{"compound": "Nb3Au", "space_group": "Pm-3n", "system": "V substituting for Nb, 8.33% V", "method": "PBEsol+DMFT", "largest local d moment surviving at long times in the paramagnet [Bohr magnetons]": 1.137, "highest instantaneous on-site magnetic moment of the d electrons [Bohr magnetons]": 2.166}
{"compound": "RbCrCl3", "space_group": "C2/c", "system": "Fe substituting for Cr (site 2 of 2), 1 in 8", "method": "r2SCAN+rVV10", "remark": "not the ground state", "net spin magnetisation per cell [Bohr magnetons]": 32, "largest single-site spin moment (m_max) [Bohr magnetons]": 3.614}
{"compound": "Ba2YO3F", "space_group": "P4/nmm", "system": "(100) surface, 6.5 Å film", "method": "r2SCAN+D3(BJ)", "surface energy per unit area [J/m^2]": 0.9}
{"compound": "orthorhombic SnNi2As", "space_group": "#59", "system": "(001) surface, 19.5 Å film", "method": "r2SCAN+rVV10", "surface energy per unit area [J/m^2]": 1.4}
{"compound": "orthorhombic ZrGe", "space_group": "#63", "method": "GAM", "mean density of states in a window of roughly ±0.2 eV centred on E_F [states/eV per atom]": 0.314, "average v_F [10⁵ m/s]": 4.117}
{"compound": "tetragonal SnAuMg2", "space_group": "#123", "system": "Ni incorporated on the Au sublattice, 1 in 8", "method": "MS1", "remark": "doubtful: it includes the strain energy of another functional's geometry", "ΔE_sub [eV]": 1.3}
{"compound": "tetragonal ordered Ge0.375Si0.625", "space_group": "#121", "method": "PBEsol", "volume [Å³ per atom]": 21}
{"compound": "monoclinic MnCuSrTe3", "space_group": "#11", "system": "(010) surface, 4.1 Å film", "method": "PBEsol+DMFT", "largest local d moment surviving at long times in the paramagnet [Bohr magnetons]": 4.059, "highest instantaneous on-site magnetic moment of the d electrons [Bohr magnetons]": 4.144}